Simulation summary

At the r2SCAN level, the neutral Vac_O defect in yttrium disilicate (Y₂Si₂O₇) [P2₁/m] (2e site (0.99, 0.25, 0.34), under O-rich conditions) shows a formation energy before relaxation of 6.75 eV and a ΔM_net of 0.0 μ_B.